Simulation summary

Task: estimate the r2SCAN+SOC result for Ti2WZn in Fm-3m, No. 225.
Answer: ΔE_f -0.08 eV per atom

Q: What does r2SCAN give for ordered K0.5Na0.5NbO3 in Pm, No. 6?
A: The ΔE_f is -2.75 eV per atom.

Task: estimate the optB88-vdW result for Ti4ZnInC2 in P-6m2, No. 187.
Answer: ΔE_f -0.69 eV per atom

Task: estimate the r2SCAN result for V2NbSb in Ama2, No. 40.
Answer: ΔE_f -0.26 eV per atom